Computed values

Compound  Symmetry  System  Method  Remark  Result
monoclinic HfO2  P2_1/c  Cu-Al pair (Cu_{i}–Al_{Hf}), charge +2, atom: O with 1 Cu at 1.81 Å, 1 Al at 2.19 Å and 2 Hf at 2.26 to 2.28 Å, 1.8 Å from the defect  r²SCAN ΔSCF  such values missed their lab check  initial-state contribution to the O 1s core-level shift relative to the same site in the perfect crystal 1.67 eV
bare hexagonal La2O3(0001)  -  surface O atom (bonded to 4 La; 0.9 Å below the adsorbate-free surface's top heavy atom; one of 3 alike) beside reacted hexafluorobutadiene (split into 3 × F (on La) and C4F3 (on La and O)), coverage 0.83 per nm²  r²SCAN ΔSCF on r²SCAN+rVV10 geometries  its lab check passed, but had no case like this; the substrate's O line converged slowly; other products may be lower  initial-state term of ΔE_B(O 1s) relative to the substrate line -0.11 eV
clean (-111)-oriented monoclinic ZrO2 surface  -  O atom (bonded to O, and to 2 Zr of the surface) of intact adsorbed O3, coverage 0.75 per nm²  r²SCAN ΔSCF on r²SCAN+rVV10 geometries  not checked against measurements  O 1s BE shift due to initial-state effects (reference: O attached to one O in an isolated O3 molecule) -1.88 eV